| formula | symmetry | theory | result |
|---|---|---|---|
| Mg₃ZrZn₄ | P4/mmm, No. 123 | DFT-r2SCAN | ratio of absorption cross-section to particle volume for a small sphere suspended in water at wavelengths of 400 to 700 nm 13 μm²/μm³; ratio of absorption cross-section to particle volume for a small sphere suspended in water at wavelengths of 700 to 1350 nm 4.5 μm²/μm³ |
| Ho₅Os₄Ge₁₀ | P4/mbm, No. 127 | DFT-r2SCAN | average net Bader charge per Ho atom 1.62 e; average net Bader charge per Os atom -1.14 e; average net Bader charge per Ge atom -0.36 e |
| Mn2Ru | Fd-3m | DFT-r2SCAN | d ln M/d ln V 1.57; K 117 GPa |
| C₄H₃BF₂LiNO₄ | Pnma, No. 62 | r2SCAN+rVV10 | pressure derivative of the band gap -17.7 meV/GPa; theoretical hydrostatic deformation potential of the gap (dE_g/dlnV) 0.29 eV; theoretical logarithmic volume derivative of the minimum direct bandgap 0.50 eV; K 16.4 GPa |
| BaCu2Se2 | P-3m1 | DFT-r2SCAN | m_h* (ab plane) 0.49 m0; effective mass of holes in the c direction 1.2 m0 |
| Ni2RhCu | I4/mmm | DFT-r2SCAN | ε_2 at 0.5 eV excluding the intraband (Drude) term 57; ε_2 at 0.75 eV excluding the intraband (Drude) term 59; ε_2 at 1 eV excluding the intraband (Drude) term 52; ε_2 at 1.25 eV excluding the intraband (Drude) term 54; ε_2 at 1.5 eV excluding the intraband (Drude) term 47; ε_2 at 2 eV excluding the intraband (Drude) term 26 |
| Ca₃Al₃N₅ | P1̄, No. 2 | DFT-r2SCAN | Al 3p PDOS per atom integrated over occupied states 0.9; normalized first moment of the occupied Al 3p projected density of states about the VBM -2.87 eV; N 2p PDOS per atom integrated over occupied states 4.7; normalized first moment of the occupied N 2p projected density of states about the VBM -1.84 eV |
| NaAcNbN₃ | C2/c, No. 15 | DFT-r2SCAN | electric field gradient (EFG) V_zz at niobium nuclei 9.71 ×10²¹ V/m²; EFG asymmetry parameter η at the Nb site 0.83; abs(C_Q) for Nb 75.1 MHz; highest-frequency Nb NQR line 11.8 MHz |
| MgIrSb | F-43m | DFT-r2SCAN | nearest-neighbour bond length d(Ir–Sb) 2.69 angstrom; nearest-neighbour bond length d(Mg–Ir) 2.69 angstrom |
| Ca₂RuP₄ | Pbca, No. 61 | DFT-r2SCAN | Bader volume averaged over Ca sites 13.7 Å^3; Bader volume averaged over Ru sites 16.3 Å^3; Bader volume averaged over P sites 22.9 Å^3 |
| La₄PtPSe₂ | P2/m, No. 10 | r2SCAN+rVV10 | DOS(E_F) (with SOC) 0.64 per eV per atom |
| TaPd₂Cu₂ | C2/m, No. 12 | DFT-r2SCAN | electric field gradient (EFG) V_zz at tantalum nuclei 12.9 ×10²¹ V/m²; EFG asymmetry parameter η at the Ta site 0.35; abs(C_Q) for Ta 990 MHz; highest-frequency Ta NQR line 210 MHz; electric field gradient (EFG) V_zz at palladium nuclei -5.80 ×10²¹ V/m²; EFG asymmetry parameter η at the Pd site 0.16 |